ScRuNiIn (F-43m); MACE-MPA-0 (machine-learned potential); ΔEf -0.37 eV/atom
Hf2NbTiN2 (Amm2, #38); r2SCAN+D3(BJ); average DOS within approximately ±0.2 eV of the Fermi level 0.400 states/eV per atom
W3Te4 (P6_3/m, #176), ε_[1-100] = +3%, uniaxial; MS2; volume 23.3 Å^3/atom
ordered Mg0.25Zn0.75O (Amm2, #38); r2SCAN; unit-cell parameter a 3.261 Å; unit-cell edge length b 7.802 Å; c 7.785 Å; volumetric mass density 4.770 g cm⁻³; mean nearest-neighbour distance 1.944 Å
ordered Zn0.25Cd0.75S0.25Se0.25Te0.5 (Cm, #8); r2SCAN+D3(BJ) (remark: doubtful: it includes the strain energy of another functional's geometry); ΔEf -0.63 eV/atom
LiCdSBr (P3m1, #156); PBEsol; static dielectric constant κ 7.0
MgHf4InN2 (P-6m2, #187), using the MgTi4InN2 cell parameters; r2SCAN; mean nearest-neighbour distance 2.349 Å; mean bond length between the Hf site and its 3 nearest neighbours 2.161 Å
CuAl2AsTe2 (I-4m2, #119); LDA+U; volume 25.0 Å^3/atom
Ba3BeN2O (P4/mmm, #123); MACE-MPA-0 (machine-learned potential); wavenumber of the lowest-lying optical phonon at the Brillouin zone centre (negative if imaginary) 51.89 1/cm
AgInSn2 (P4/mmm), +6.75% shear strain between [100] and [001]; AM05; theoretical band gap 0.00 eV
YAg2Si2 (Fmmm, #69); r2SCAN; average DOS within approximately ±0.4 eV of the Fermi level 0.207 states/eV per atom
SrRuP (P4/nmm); PBEsol; volume 23.4 Å^3/atom
Y4Ge2N (I4/mmm, #139); r2SCAN-L; average DOS within approximately ±0.2 eV of the Fermi level 0.734 states/eV per atom
Si5C (P-6m2), -3% uniaxial strain along [1-100], other dimensions held; PET-OMAD-S (machine-learned potential) (remark: without LO-TO splitting); highest phonon wavenumber at q = 0 (without LO–TO splitting) 734 1/cm
Fe2Rh (Fd-3m, #227); HSE06; average DOS within approximately ±0.2 eV of the Fermi level 0.515 states/eV per atom; spin polarisation in the vicinity of the Fermi level -60.15 %; largest local magnetic moment (spin contribution) 3.199 μB
YZr4O9 (P1, #1), at 10 gigapascals; r2SCAN (remark: without LO-TO splitting); highest phonon wavenumber at q = 0 (without LO–TO splitting) 696 1/cm